{"formula": "WRuIr2O8 (tungsten ruthenium iridium oxide)", "sg": "Pmmm, no. 47", "case": "point defect Va(O)[0] (next to 2 Ir and 1 Ru), 24-atom cell, from the pure elements", "xc": "DFT (PBE)", "formation energy E_f [eV]": 3.36}
{"formula": "Sn2CGe", "sg": "R3m, no. 160", "case": "point defect Va(Sn)[0] (3-fold site), 28-atom cell, from the pure elements", "xc": "DFT (PBE)", "formation energy E_f [eV]": 2.00}
{"formula": "Co3Ni3P2As4", "sg": "Cm, no. 8", "case": "point defect Co(P)[0] (next to 3 Co and 2 Ni), 24-atom cell, from the pure elements", "xc": "DFT (PBEsol)", "formation energy E_f [eV]": 2.36}
{"formula": "Sn3Ge2Si", "sg": "P3m1, no. 156", "case": "point defect Va(Ge)[0] (next to 1 Ge and 3 Sn), 24-atom cell, from the pure elements", "xc": "PET-OMAD-S (machine-learned potential)", "formation energy E_f [eV]": 1.33}
{"formula": "SbSI (antimony sulphoiodide)", "sg": "Pnma, no. 62", "case": "point defect Sb(I)[0], 24-atom cell, from the pure elements", "xc": "rSCAN", "remark": "doubtful: it includes the strain energy of another functional's geometry", "formation energy E_f [eV]": 2.47}
{"formula": "rutile-type iridium(IV) oxide", "case": "point defect B(i)[0], 24-atom cell, Ir-rich", "xc": "DFT (PBE)", "formation energy E_f [eV]": 0.22}
{"formula": "RuB2 (ruthenium diboride)", "sg": "Pmmn, no. 59", "case": "point defect O(i)[0], 24-atom cell, B-rich", "xc": "LAK", "remark": "doubtful: it includes the strain energy of another functional's geometry", "formation energy E_f [eV]": 1.33}
{"formula": "Mg6S5Se", "sg": "P3m1, no. 156", "case": "point defect Mg(i)[0], 36-atom cell, from the pure elements", "xc": "PET-OMAD-S (machine-learned potential)", "formation energy E_f [eV]": 1.93}